First-principles data

Within r²SCAN, a Ga atom (neighbours O at 1.83, 1.87 and 1.88 Å; H at 1.66 Å; nearest metal Ga at 2.95 Å; 1.66 Å from the defect) at an O vacancy holding one H (charge 0; as H on metal; the missing O was bonded to 1 In, 1 Ga and 2 Zn; nearest metals Ga at 1.9 Å, Zn at 2.0 Å, In at 2.2 Å, Zn at 2.7 Å and Ga at 3.5 Å) in low-density a-InGaZnO₄ model with ρ = 5.53 g·cm⁻³ (remark: a learned potential made the glass; it may ionize in a larger cell; this form is never the stable one in HSE06) is found to have a Ns↑ − Ns↓ in the atom's PAW sphere of 0.006 electrons, a p-projected spin density integrated over the atomic PAW sphere of 0.008 electrons and a d-orbital spin population in the atom's PAW sphere of 0.002 electrons.